Calculated properties

1. CsH₂ClF₈ (P1̄): r2SCAN meta-GGA ΔEf -1.39 eV per atom
2. BaPt2As2 (I4/mmm): r2SCAN meta-GGA ΔEf -0.84 eV per atom
3. Mg₃Al₁₁ (Immm): r2SCAN meta-GGA ΔEf 0.07 eV per atom
4. Sc₅Ru₄Ga (P4/mmm): r2SCAN meta-GGA ΔEf -0.63 eV per atom
5. Ca5YMg4 (Pmmm): r2SCAN meta-GGA ΔEf -0.03 eV per atom
6. FeV₂O₆ (P2₁/c): r2SCAN+U ΔEf -2.18 eV per atom [experiment: FeV2O6 (phase not stated): formation enthalpy -1899 kJ/mol (298 K)]
7. CsLiUF₈ (I4̄): r2SCAN meta-GGA ΔEf -3.39 eV per atom
8. K₃La₂AcS₆ (C2/m): r2SCAN+rVV10 ΔEf -2.20 eV per atom
9. MnV2O6 (P-31m): r2SCAN+U ΔEf -2.26 eV per atom [experiment: MnV2O6 (C2/m): formation enthalpy -477.9 kcal/mol, or -2.303 eV/atom (298 K, calorimetry)]
10. Cr₂NiB₂ (Immm): r2SCAN meta-GGA ΔEf -0.34 eV per atom
11. Ti₆GeBi₂ (P6̄2m): r2SCAN meta-GGA ΔEf -0.38 eV per atom
12. Cs₄CeNp₃Se₈ (R3̄m): r2SCAN+rVV10 ΔEf -1.86 eV per atom
13. Cs₂RbCrCl₆ (Fm3̄m): r2SCAN+U+rVV10 ΔEf -1.98 eV per atom
14. K₂SiO₃ (P2₁/c): r2SCAN meta-GGA ΔEf -2.53 eV per atom [experiment: K2SiO3 (phase not stated): formation enthalpy -365.9 kcal/mol (298 K)]
15. AgAu₅In (C2/c): r2SCAN meta-GGA ΔEf -0.05 eV per atom
16. Ti₂PdAs₂ (P6₃/mmc): r2SCAN meta-GGA ΔEf -0.71 eV per atom